DFT results

When MnPt4 (I4/m) is calculated with r2SCAN, the formation energy is -0.4 eV per atom.
We ran r2SCAN on ZnIn2GeN4 (#31) and found that its formation energy is -0.2 eV per atom.
When Lu24Cu23BO72 (#2) is calculated with r2SCAN+U, the formation energy is -2.3 eV per atom.
We ran r2SCAN on LiPa3O8 (Pm-3m) and found that its formation energy is -3.7 eV per atom.
We ran r2SCAN on Th2Ge3 (#71) and found that its formation energy is -0.7 eV per atom.
We ran r2SCAN+rVV10 on In4SnSe8 (R3m) and found that its formation energy is -0.6 eV per atom.
We ran r2SCAN on CdTi4N3 (#194) and found that its formation energy is -1.5 eV per atom.
We ran r2SCAN+rVV10 on orthorhombic perovskite sodium metaantimonate and found that its formation energy is -1.8 eV per atom.
We ran r2SCAN+rVV10 on Cs2Ag2SnTe4 (C222) and found that its formation energy is -0.6 eV per atom.
We ran r2SCAN on HfTa2 (#139) and found that its formation energy is 0.1 eV per atom.
When Nd3BiTe2 (Cmmm) is calculated with r2SCAN+rVV10, the formation energy is -1.5 eV per atom.
When stannite-type Cu2HgSnTe4 is calculated with r2SCAN+rVV10, the formation energy is -0.2 eV per atom.
We ran r2SCAN on gamma-barium aluminum pentafluoride and found that its formation energy is -4.1 eV per atom.
We ran r2SCAN on Ba7TiTa8O16N8 (#6) and found that its formation energy is -2.5 eV per atom.
When AgZn2AlS4 (#121) is calculated with r2SCAN, the formation energy is -0.9 eV per atom.
When Zr2Zn3Al (#25) is calculated with r2SCAN, the formation energy is -0.4 eV per atom.